formula; case; functional; remark; result
Ti(CH3)Cl3 adsorbed on the Al-terminated Al3Ti(110) surface pre-covered by 10.7 C nm⁻²; supercell area of 1.4 nm²; rev-vdW-DF2; "the surface itself rearranges; the layer rearranges into a lower form than its reference; an adsorbed state may be short-lived; it may split as it lands; may include a further rebuilding of the surface"; "shortest bond from adsorbate Ti to surface Al 2.76 Å; shortest bond from adsorbate C to surface Al 2.10 Å; shortest bond from adsorbate Cl to surface Al 2.30 Å; Ti-C bond length within the adsorbate 2.37 Å; longest C-H bond length within the adsorbate 1.11 Å; longest Ti-Cl bond length within the adsorbate 2.50 Å"
TiF adsorbed on Al-terminated γ-TiAl(110) precovered with 17.5 Al per nm²; supercell area of 1.37 nm²; rev-vdW-DF2; -; "shortest bond from adsorbate Ti to surface Al 2.74 Å; Ti-F bond length within the adsorbate 1.79 Å"